Computed values

HCl-induced splitting of GeH2(OH)-TeGeH3 (GeTe model cluster) at its Ge–Te bond under aqueous conditions (1 M pre-complexed etchant, +3 explicit H2O, direct reaction, no adduct formed) was studied in ωB97M-V/SMD//B3LYP-D4 (remark: this method missed its lab check), where its gas-phase electronic energy term in the Gibbs free energy barrier ΔG‡ at 25 °C equals -37.2 kJ/mol, its continuum solvation term of the activation Gibbs energy ΔG‡ at 25 °C equals 33.7 kJ/mol, its ZPE contribution to ΔG‡ at 25 °C equals 8.0 kJ/mol, its thermal enthalpy term ΔH‡_therm of the Gibbs energy of activation at 25 °C equals 2.0 kJ/mol and its entropic contribution (−TΔS‡) to the Gibbs free energy of activation at 25 °C equals 49.9 kJ/mol.
Within ωB97M-V/SMD//B3LYP-D4, the aqueous-phase attack of the H2F3⁻ ion that cleaves the Si–N bond of Si(OH)3-NH2 (a cluster representing silicon nitride) (3 additional explicit water molecules, 1 M etchant, associative mechanism) (remark: this method missed its lab check; ωB97M-V's Si-N barriers are far below those from measured etch rates) is found to have a gas-phase electronic energy term in the Gibbs free energy barrier ΔG‡ at 25 °C of 114.9 kJ/mol, a continuum solvation term of the activation Gibbs energy ΔG‡ at 25 °C of -93.2 kJ/mol, a ZPE contribution to ΔG‡ at 25 °C of -0.4 kJ/mol, a thermal enthalpy term ΔH‡_therm of the Gibbs energy of activation at 25 °C of -0.8 kJ/mol and an entropic contribution (−TΔS‡) to the Gibbs free energy of activation at 25 °C of -0.1 kJ/mol.
the aqueous reaction of NH3 with Si(NH2)3–N(SiH3)2 (a molecular model of silicon nitride) to cleave the Si–N linkage (3 additional explicit water molecules, 1 M etchant, associative mechanism) was studied in ωB97M-V/SMD//B3LYP-D4 (remark: this method missed its lab check; ωB97M-V's Si-N barriers are far below those from measured etch rates), where its gas-phase electronic energy term in the Gibbs free energy barrier ΔG‡ at 25 °C equals 71.7 kJ/mol, its continuum solvation term of the activation Gibbs energy ΔG‡ at 25 °C equals -38.4 kJ/mol, its ZPE contribution to ΔG‡ at 25 °C equals 24.1 kJ/mol, its thermal enthalpy term ΔH‡_therm of the Gibbs energy of activation at 25 °C equals -6.8 kJ/mol and its entropic contribution (−TΔS‡) to the Gibbs free energy of activation at 25 °C equals 66.9 kJ/mol.
Within ωB97M-V/SMD//B3LYP-D4, Si–H bond cleavage by H2O in the Si(GeH3)3–H cluster model of SiGe in aqueous solution (associative reaction in pure water with 3 more waters included explicitly) (remark: this method missed its lab check) is found to have a gas-phase electronic energy term in the Gibbs free energy barrier ΔG‡ at 25 °C of 134.1 kJ/mol, a continuum solvation term of the activation Gibbs energy ΔG‡ at 25 °C of -27.8 kJ/mol, a ZPE contribution to ΔG‡ at 25 °C of -9.7 kJ/mol, a thermal enthalpy term ΔH‡_therm of the Gibbs energy of activation at 25 °C of -1.6 kJ/mol and an entropic contribution (−TΔS‡) to the Gibbs free energy of activation at 25 °C of 49.3 kJ/mol.
the cleavage of the Si–O bond by aqueous HF2⁻ in the Si(OH)F2-OSiH3 cluster model of SiO2 (4 additional explicit water molecules, 1 M etchant, associative mechanism) was studied in ωB97M-V/SMD//B3LYP-D4 (remark: this method missed its lab check), where its gas-phase electronic energy term in the Gibbs free energy barrier ΔG‡ at 25 °C equals -8.8 kJ/mol, its continuum solvation term of the activation Gibbs energy ΔG‡ at 25 °C equals 44.5 kJ/mol, its ZPE contribution to ΔG‡ at 25 °C equals -2.2 kJ/mol, its thermal enthalpy term ΔH‡_therm of the Gibbs energy of activation at 25 °C equals -1.0 kJ/mol and its entropic contribution (−TΔS‡) to the Gibbs free energy of activation at 25 °C equals 0.3 kJ/mol.
the aqueous reaction of H2SO4 with Si(NH2)3–N(SiH3)2 (a molecular model of silicon nitride) to cleave the Si–N linkage (associative route in 1 M pre-associated etchant with 3 extra explicit solvent waters) was studied in ωB97M-V/SMD//B3LYP-D4 (remark: this method missed its lab check; probably overstates the barrier, as another protonated group would leave first; ωB97M-V's Si-N barriers are far below those from measured etch rates), where its gas-phase electronic energy term in the Gibbs free energy barrier ΔG‡ at 25 °C equals 110.2 kJ/mol, its continuum solvation term of the activation Gibbs energy ΔG‡ at 25 °C equals -20.5 kJ/mol, its ZPE contribution to ΔG‡ at 25 °C equals -11.5 kJ/mol, its thermal enthalpy term ΔH‡_therm of the Gibbs energy of activation at 25 °C equals -4.1 kJ/mol and its entropic contribution (−TΔS‡) to the Gibbs free energy of activation at 25 °C equals 9.2 kJ/mol.
the aqueous cleavage of the Si-N bond of Si(NHSiH3)2F-NHSiH3 (a cluster model of silicon nitride) by HF with HCl (3 further explicit waters, etchant at 1 mol/L, its parts already together, associative path) was studied in ωB97M-V/SMD//B3LYP-D4 (remark: this method missed its lab check; ωB97M-V's Si-N barriers are far below those from measured etch rates), where its gas-phase electronic energy term in the Gibbs free energy barrier ΔG‡ at 25 °C equals 50.1 kJ/mol, its continuum solvation term of the activation Gibbs energy ΔG‡ at 25 °C equals 12.3 kJ/mol, its ZPE contribution to ΔG‡ at 25 °C equals -11.4 kJ/mol, its thermal enthalpy term ΔH‡_therm of the Gibbs energy of activation at 25 °C equals 2.4 kJ/mol and its entropic contribution (−TΔS‡) to the Gibbs free energy of activation at 25 °C equals -7.1 kJ/mol.
Within ωB97M-V/SMD//B3LYP-D4, the aqueous cleavage of the Si-Si bond of Si(OH)3-SiH3 (a cluster model of silicon) by two HF (3 further explicit waters, etchant at 1 mol/L, its parts already together, associative path) (remark: this method missed its lab check) is found to have a gas-phase electronic energy term in the Gibbs free energy barrier ΔG‡ at 25 °C of 71.9 kJ/mol, a continuum solvation term of the activation Gibbs energy ΔG‡ at 25 °C of -45.2 kJ/mol, a ZPE contribution to ΔG‡ at 25 °C of 3.4 kJ/mol, a thermal enthalpy term ΔH‡_therm of the Gibbs energy of activation at 25 °C of 1.3 kJ/mol and an entropic contribution (−TΔS‡) to the Gibbs free energy of activation at 25 °C of 47.2 kJ/mol.
Within ωB97M-V/SMD//B3LYP-D4, the breaking of the silicon-silicon bond in SiH2(OH)-Si(SiH3)3 (a molecular model of silicon) by HF under aqueous conditions (3 additional explicit water molecules, 1 M etchant, associative mechanism) (remark: this method missed its lab check) is found to have a gas-phase electronic energy term in the Gibbs free energy barrier ΔG‡ at 25 °C of 8.8 kJ/mol, a continuum solvation term of the activation Gibbs energy ΔG‡ at 25 °C of -19.1 kJ/mol, a ZPE contribution to ΔG‡ at 25 °C of 6.0 kJ/mol, a thermal enthalpy term ΔH‡_therm of the Gibbs energy of activation at 25 °C of -3.3 kJ/mol and an entropic contribution (−TΔS‡) to the Gibbs free energy of activation at 25 °C of 60.2 kJ/mol.
Within ωB97M-V/SMD//B3LYP-D4, Sn–O bond scission in Sn(OH)2F-OSn(OH)3, a molecular model of SnO2, via acidic hydrolysis with H3O⁺ in water (3 extra explicit H2O, [etchant] = 1 M, hydrolysis pathway) (remark: this method missed its lab check; the metal has fewer neighbors than in many solids, so may react far more easily than its film; the metal may hold too few waters; ωB97M-V's barriers on metals are below measured ones; forms with a further bridge, which can be much lower, were left out) is found to have a gas-phase electronic energy term in the Gibbs free energy barrier ΔG‡ at 25 °C of 49.2 kJ/mol, a continuum solvation term of the activation Gibbs energy ΔG‡ at 25 °C of -3.9 kJ/mol, a ZPE contribution to ΔG‡ at 25 °C of -1.4 kJ/mol, a thermal enthalpy term ΔH‡_therm of the Gibbs energy of activation at 25 °C of -2.2 kJ/mol and an entropic contribution (−TΔS‡) to the Gibbs free energy of activation at 25 °C of 3.9 kJ/mol.
Si–N bond cleavage in the silicon oxynitride cluster model Si(OSiH3)2(OH)-NHSiH3 by HF2⁻ in aqueous solution (3 additional explicit water molecules, 1 M etchant, associative mechanism) was studied in ωB97M-V/SMD//B3LYP-D4 (remark: this method missed its lab check; a lower path may exist; ωB97M-V's Si-N barriers are far below those from measured etch rates), where its gas-phase electronic energy term in the Gibbs free energy barrier ΔG‡ at 25 °C equals -86.3 kJ/mol, its continuum solvation term of the activation Gibbs energy ΔG‡ at 25 °C equals 72.3 kJ/mol, its ZPE contribution to ΔG‡ at 25 °C equals 11.7 kJ/mol, its thermal enthalpy term ΔH‡_therm of the Gibbs energy of activation at 25 °C equals -1.3 kJ/mol and its entropic contribution (−TΔS‡) to the Gibbs free energy of activation at 25 °C equals 59.0 kJ/mol.
Within ωB97M-V/SMD//B3LYP-D4, F⁻-induced Si–N bond scission in Si(NH2)3-NHSiF3 (a cluster representing silicon nitride) in water (3 additional explicit water molecules, 1 M etchant, associative mechanism) (remark: this method missed its lab check; ωB97M-V's Si-N barriers are far below those from measured etch rates) is found to have a gas-phase electronic energy term in the Gibbs free energy barrier ΔG‡ at 25 °C of -54.6 kJ/mol, a continuum solvation term of the activation Gibbs energy ΔG‡ at 25 °C of 66.6 kJ/mol, a ZPE contribution to ΔG‡ at 25 °C of 9.5 kJ/mol, a thermal enthalpy term ΔH‡_therm of the Gibbs energy of activation at 25 °C of -3.4 kJ/mol and an entropic contribution (−TΔS‡) to the Gibbs free energy of activation at 25 °C of 60.9 kJ/mol.